First-principles data

Q: What does DFT-HSE06 give for Ca2Ba2As2O in I4/mmm?
A: The calculated band gap is 1.14 eV.

Task: estimate the PET-OMat-S (machine-learned potential) result for PbGeSn2S3Se in Pm.
Answer: energy of formation -0.39 eV/atom

Q: What does DFT-PBEsol give for intermetallic Ti3In in I4/mmm (uniaxially strained by -1% along [001]) (remark: without LO-TO splitting)?
A: The top optical phonon is 262 cm-1.

Q: What does DFT-r2SCAN give for ordered Co2Hf0.5Zr0.5Si2 in Cmmm?
A: The electron-phonon coupling constant λ is 0.217 and the electrons' mean free path at 300 K is 11.03 nm.

Task: estimate the RPA@r²SCAN result for NaBC in P-6m2 (remark: doubtful: it includes the strain energy of another functional's geometry).
Answer: energy of formation -0.14 eV/atom

Q: What does SCAN+rVV10 give for AlNaGeO4 in I-4 (remark: doubtful)?
A: The hole mass (harmonic mean over directions) is 3.073 m_e.

Q: What does r²SCAN+D3(BJ) give for CdI2-type hafnium(IV) sulfide (uniaxially strained by +0.75% along [11-20])?
A: The energy relative to the unstrained cell is 0.519 meV/atom and the uniaxial stress, positive in tension is 1.083 GPa.

Task: estimate the DFT (LDA) result for intermetallic W2Cu3Zn in P4/mmm.
Answer: volume 12.7 Å³/atom